First-principles data

formula  symmetry  system  theory  remark  result
SiO2 on Si(001) (model 2)  -  O atom (bonded to 2 Si at 1.62 to 1.64 Å with an angle of 138°; 2.7 Å from the defect's centre; 0.5 Å into the Si from the interface) at interstitial H (charge +1; 2.5 Å into the Si from the interface) in a stack  r2SCAN ΔSCF on HSE06 geometries  atoms' shifts narrowly missed their lab check; one small model of the interface; includes this model's interface dipole  O 1s core-electron binding energy shift (ΔCEBE), zeroed at the interior average of the amorphous SiO2 film without the defect -0.65 eV
amorphous In-Ga-Zn oxide (In:Ga:Zn = 3:1:2)  -  O atom (neighbours Ga at 1.88 Å (which has 3 O), Zn at 1.96 Å (4 O), In at 2.24 Å (5 O), Zn at 2.31 Å (4 O); 2.24 Å from the defect) at an O vacancy (charge 0; the missing O was bonded to 2 In, 1 Ga and 1 Zn; nearest metals Ga at 1.5 Å, In at 1.9 Å, Zn at 2.0 Å, In at 2.6 Å and Ga at 3.0 Å), 1 eV broadening, energy scale calibrated to ZnO's measured peak  r2SCAN with a full core hole  not checked against measurements; a learned potential made the glass  O K-edge absorption cross section at the 1st of 3 peaks 1.02 Mb; X-ray absorption cross-section σ at the 2nd of 3 O K-edge peaks 1.02 Mb; O K-edge absorption cross section at the 3rd of 3 peaks 0.46 Mb
clean TiN(100) slab  -  C atom (bonded to 3 H and C; 4.3 Å above the adsorbate-free surface's top heavy atom) of intact adsorbed tBuCOOH, adsorption density 0.86 nm⁻²  r2SCAN on r2SCAN+rVV10 geometries  at best metastable, as a reacted form is lower; the hole is probably overscreened in this small cell; a charge-transfer final state, so the main line may lie higher  Q_Bader of C (final state, incl. core-hole charge) -1.18 e; ΔN_Bader of the adsorbate (core-hole state minus ground state, overestimates charge transfer) 0.65
Si(100)-(2×1) with H-Si-Si-H surface dimers (one H per dimer atom)  -  reaction PCl3 → PCl2* + Cl*, simulation cell cross-section 1.18 nm²  r2SCAN+rVV10  not checked against measurements  reaction energy from the separated reactants to the adsorbed products, with the surface annealed -0.92 eV
α-cristobalite SiO2(101) surface with 4.9 single silanols/nm²  -  etch step (*O)2ZrF2 + HCl(g) → (*O)ZrClF2···*OH (HCl adding across the Zr-O back bond; once the site has reacted with 1 HF; Zr in place of the reacting Si atom; the site also has a dative bond to *OH), supercell cross-section 1.63 nm²  transition-state theory on HSE06-D3(BJ)//r2SCAN+rVV10  r2SCAN+rVV10 missed its lab check on barriers  log10 of the rate of passage through the TS in s⁻¹ per free site from the gas-phase reactant at 1 Torr and 250 °C 4.4; log10 of the rate of passage through the TS in s⁻¹ per free site from the gas-phase reactant at 1 Torr and 600 °C 3.8; log10 k (k in s⁻¹, reaction from the adsorbed state, 25 °C) 10.0; log10 k (k in s⁻¹, reaction from the adsorbed state, 250 °C) 11.1; log10 k (k in s⁻¹, reaction from the adsorbed state, 600 °C) 11.7
tetragonal Nb4CuSi  P4/mcc  crystal structure from r2SCAN  HSE06 + Boltzmann transport with a constant mean free path  the same calculation in r2SCAN missed its lab check; the mean Hall coefficient's sign depends on the scattering that is assumed; so anisotropic that a polycrystal's value can lie far from the mean  Hall carrier density at 295 K from the absolute value of the average Hall coefficient 13.7 ×10²² cm⁻³; Hall mobility at 295 K divided by the mean free path in nm 0.324 cm²/Vs
interstitial F at the Σ3 (112)[1-10] symmetric tilt grain boundary in RhAl with the CsCl structure  -  energetically preferred interstitial position, 0.87 nm² of boundary area per solute atom  r²SCAN  not checked against measurements  ΔE for moving the solute from an interstitial site in bulk RhAl to the segregation site (negative = downhill) -1.61 eV
isolated system of one neutral nickel atom and one neutral indium atom  -  most stable electronic state found, plus sign indicates excess positive charge on the In side  scalar-relativistic r2SCAN  -  dipole moment function μ(R) at R = 0.7 Å 0.28 D; dipole moment function μ(R) at R = 0.8 Å -0.47 D; dipole moment function μ(R) at R = 0.9 Å -0.10 D; dipole moment function μ(R) at R = 1 Å -0.45 D; dipole moment function μ(R) at R = 1.1 Å -1.00 D; dipole moment function μ(R) at R = 1.2 Å -1.00 D